Calculated properties

crystal	symmetry	system	method	remark	result
scheelite lutetium orthovanadate	-	vanadium vacancy (Vac_V)	hybrid DFT (HSE06)	further charges may be stable	(−2/−5) charge transition level below the CBM 0.96 eV
zinc pyrovanadate	P-1	(01-1) face, O termination above 2 O, from the bulk band edges	hybrid DFT (HSE06)	-	ionization energy 8.20 eV
Y3CuGeS7	P6_3	Zr atom occupying an Y lattice site (Zr_Y)	r²SCAN with HSE06 band edges	-	ZPL (h⁺ capture at q = 0) 2.07 eV; relaxation energy for hole capture in charge state 0 0.30 eV; avg. phonon energy (h⁺ capture at q = 0) 28 meV; lower-bound Huang-Rhys factor for capture of a hole by the defect with charge 0 10.7; ΔEb (classical, nonradiative hole capture, q = 0) 2.60 eV; luminescence band maximum for radiative capture of a hole by the defect with charge 0 1.77 eV
Mg4CdS5	I-4m2	interstitial Mg, in the growth that favours it most	r²SCAN with HSE06 band edges	further charges may be stable	E_f(q = +2, EF = E_VBM) -2.32 eV
AuGeAs	C2	Si on As's site	r²SCAN with HSE06 band edges	-	acceptor ionization energy (0/−1) 0.00 eV; (0/−1) charge transition level below the CBM 0.45 eV
Fe2NiPdN (iron nickel palladium nitride)	P4/mmm	(110) face, half a plane of Fe termination above NiPdN	DFT (r2SCAN)	-	specific surface energy 2.13 J/m2
Y4N2S3	Pnnm	N vacancy (V_N)	r²SCAN with HSE06 band edges	further charges may be stable	luminescence band width at 300 K for capture of a hole by the defect with charge +2 0.48 eV
Ti4TaN4 (titanium tantalum nitride)	I4/m	(101) face, Ti termination above N and Ti	DFT (r2SCAN)	-	specific surface energy 2.56 J/m2